First-principles data

DFT (PBEsol) gives a (100) film of NiSi (about 8 Å thick) a unit cell dimension a of 3.354 Å, a lattice constant b of 5.506 Å, a mean nearest-neighbor separation of 2.262 Å and a thickness between the outermost atoms of 6.670 Å.
DFT (PBE) gives an anatase hafnium(IV) oxide(001) slab (I4_1/amd) (7.9 Å thick) an ionization potential (IP) of 5.92 eV.
DFT (PBE) predicts that an antifluorite dilithium telluride(111) slab (11.2 Å thick) (remark: doubtful: it includes the strain energy of another functional's geometry) has an E_surf of 0.22 J/m².
RPBE predicts that a neutral Pb-on-Si antisite in a sheet of Pb3SiC2 (24-atom cell) (remark: doubtful) has a work function φ of 3.79 eV.
DFT (PBE) gives a (100)-oriented surface of monoclinic WAs2 (tungsten diarsenide) (C2/m) (8.0 Å thick) a mean nearest-neighbor separation of 2.581 Å, a geometric slab thickness excluding atomic radii of 6.414 Å and a shortest interatomic distance of 2.529 Å.
DFT (PBE) gives an orthorhombic TiNbO4(100) slab (Cmmm) (13.2 Å thick) (remark: doubtful: it includes the strain energy of another functional's geometry) an E_surf of 0.44 J/m².
DFT (PBEsol) predicts that the neutral V_P defect (next to 4 Al) in monoclinic GaAl3N2P2 (Pm) (32-atom simulation cell) (remark: doubtful) has a net magnetic moment of the simulation cell (spin only) of 0.333 Bohr magnetons and a maximum site-projected spin moment of 0.022 Bohr magnetons.
optB86b-vdW gives a rhombohedral Sn2SSe(11-20) slab (R-3m) (4.1 Å thick) a computed direct band gap of 1.439 eV.
r2SCAN meta-GGA gives rhombohedral SnGe3 (R3m) a density of electronic states g(E) within roughly 0.4 eV on either side of the Fermi level of 0.059 states/eV per atom.
r2SCAN meta-GGA gives As substituting for N in MoN (P63/mmc) (1 in 16) a unit cell dimension a of 2.892 Å, a unit-cell edge length c of 11.54 Å, a mean distance between the dopant and its 6 nearest neighbours of 2.373 Å and a change in average atomic volume of 4.186 %.
r2SCAN meta-GGA predicts that a rhombohedral WSiC2(11-20) slab (R3m) (6.2 Å thick) (remark: doubtful: it includes the strain energy of another functional's geometry) has an E_surf of 2.05 J/m².
r2SCAN meta-GGA predicts that WMoO6 (Pmn21) (remark: doubtful: it includes the strain energy of another functional's geometry) has an E_form of -2.15 eV/atom.